Computed values

With r2SCAN+rVV10, we obtain for Hf1 O3 Sn1 in R3m, rhombohedral a net moment of 0.00 μB/atom. Calculations on Ga1 N2 Sc1 in Pmc2_1, orthorhombic with DFT-r2SCAN yield a net moment of 0.00 μB/atom. Calculations on Be5 Sb2 Si1 Te4 in P-4m2, tetragonal with r2SCAN+rVV10 yield a net moment of 0.00 μB/atom. Calculations on B12 Mo1 Nb5 in R-3m, rhombohedral with DFT-r2SCAN yield a net moment of 0.00 μB/atom. Calculations on C1 N6 Nb1 Ti6 in R3m, rhombohedral with DFT-r2SCAN yield a net moment of 0.00 μB/atom. With r2SCAN+U, we obtain for Fe2 O7 Pt2 in C2/c, monoclinic a net moment of 0.00 μB/atom. With DFT-HSE06, we obtain for Ag1 La1 O2 in R-3m, rhombohedral a net moment of 0.00 μB/atom. With DFT-r2SCAN, we obtain for Al1 O4 Si1 Tl1 in Pnma, orthorhombic a net moment of 0.00 μB/atom. Calculations on N10 Nb7 Si2 in P6_3/mmc, hexagonal with DFT-r2SCAN (remark: the magnetic order is undecided) yield a net moment of 0.03 μB/atom. With r2SCAN+rVV10, we obtain for NaSc2PS2 in P-3m1 a net moment of 0.00 μB/atom. With r2SCAN+rVV10, we obtain for CsKAs in P63/mmc a net moment of 0.00 μB/atom. Calculations on As2 Bi3 Sb1 in Cmc2_1, orthorhombic with DFT-r2SCAN yield a net moment of 0.00 μB/atom.